DFT results

| Crystal | Symmetry | Functional | Result |
|---|---|---|---|
| Ca1 Cl6 Pb2 | P4_2/mnm, No. 136 | r²SCAN with spin–orbit coupling | valence-band spin-splitting energy 0.00 meV; k-linear spin-splitting coefficient of the valence band 0.00 eV Å; spin-orbit-induced spin splitting in the conduction band 0.00 meV; spin-splitting coefficient α for conduction electrons 0.00 eV Å |
| Nb2 O7 Ti1 | Cm, No. 8 | r²SCAN with spin–orbit coupling | valence-band spin-splitting energy 0.00 meV; spin-orbit-induced spin splitting in the conduction band 0.00 meV |
| Al1 Br4 Cl6 H1 N3 P3 | P-1, No. 2 | r²SCAN with spin–orbit coupling | valence-band spin-splitting energy 0.00 meV; k-linear spin-splitting coefficient of the valence band 0.00 eV Å; spin-orbit-induced spin splitting in the conduction band 0.00 meV; spin-splitting coefficient α for conduction electrons 0.00 eV Å |
| Br2 Ca2 Cl5 Rb3 | I4/mmm, No. 139 | r²SCAN with spin–orbit coupling | valence-band spin-splitting energy 0.00 meV; k-linear spin-splitting coefficient of the valence band 0.00 eV Å; spin-orbit-induced spin splitting in the conduction band 0.00 meV; spin-splitting coefficient α for conduction electrons 0.00 eV Å |
| caoxite (CaC2O4·3H2O) | - | r²SCAN with spin–orbit coupling | valence-band spin-splitting energy 0.00 meV; k-linear spin-splitting coefficient of the valence band 0.00 eV Å; spin-orbit-induced spin splitting in the conduction band 0.00 meV; spin-splitting coefficient α for conduction electrons 0.00 eV Å |
| F14 Mg3 Sr4 | P-62m, No. 189 | r²SCAN with spin–orbit coupling | valence-band spin-splitting energy 0.00 meV; spin-orbit-induced spin splitting in the conduction band 0.00 meV |
| Sr(OH)Cl·2H2O | P4/nmm, No. 129 | r²SCAN with spin–orbit coupling | valence-band spin-splitting energy 0.00 meV; k-linear spin-splitting coefficient of the valence band 0.00 eV Å; spin-orbit-induced spin splitting in the conduction band 0.00 meV; spin-splitting coefficient α for conduction electrons 0.00 eV Å |
| C2H6N4S | P-1, No. 2 | r²SCAN with spin–orbit coupling | valence-band spin-splitting energy 0.00 meV; k-linear spin-splitting coefficient of the valence band 0.00 eV Å; spin-orbit-induced spin splitting in the conduction band 0.00 meV; spin-splitting coefficient α for conduction electrons 0.00 eV Å |
| Mo1 O4 Zn1 | C2/c, No. 15 | r²SCAN with spin–orbit coupling | valence-band spin-splitting energy 0.00 meV; k-linear spin-splitting coefficient of the valence band 0.00 eV Å; spin-orbit-induced spin splitting in the conduction band 0.00 meV; spin-splitting coefficient α for conduction electrons 0.00 eV Å |
| Cl1 La1 Te1 | Pnma, No. 62 | r²SCAN with spin–orbit coupling | valence-band spin-splitting energy 0.00 meV; k-linear spin-splitting coefficient of the valence band 0.00 eV Å; spin-orbit-induced spin splitting in the conduction band 0.00 meV; spin-splitting coefficient α for conduction electrons 0.00 eV Å |
| NaI·H2O | Pmma, No. 51 | r²SCAN with spin–orbit coupling | valence-band spin-splitting energy 0.00 meV; k-linear spin-splitting coefficient of the valence band 0.00 eV Å; spin-orbit-induced spin splitting in the conduction band 0.00 meV; spin-splitting coefficient α for conduction electrons 0.00 eV Å |
| C9H11IO3 | P-1, No. 2 | r²SCAN with spin–orbit coupling | valence-band spin-splitting energy 0.00 meV; k-linear spin-splitting coefficient of the valence band 0.00 eV Å; spin-orbit-induced spin splitting in the conduction band 0.00 meV; spin-splitting coefficient α for conduction electrons 0.00 eV Å |
| Al1 Mg2 Na1 S4 | I-42m, No. 121 | r²SCAN with spin–orbit coupling | valence-band spin-splitting energy 4 meV; spin-orbit-induced spin splitting in the conduction band 0.00 meV |
| C15H14FeO4 | Cc, No. 9 | r²SCAN with spin–orbit coupling | valence-band spin-splitting energy 1 meV; spin-orbit-induced spin splitting in the conduction band 2 meV |
| Cu3 K3 Se8 Ta2 | C2/c, No. 15 | r²SCAN with spin–orbit coupling | valence-band spin-splitting energy 0.00 meV; k-linear spin-splitting coefficient of the valence band 0.00 eV Å; spin-orbit-induced spin splitting in the conduction band 0.00 meV; spin-splitting coefficient α for conduction electrons 0.00 eV Å |
| Mg2 Po1 Se1 | I-42d, No. 122 | r²SCAN with spin–orbit coupling | valence-band spin-splitting energy 0.00 meV; spin-orbit-induced spin splitting in the conduction band 0.00 meV |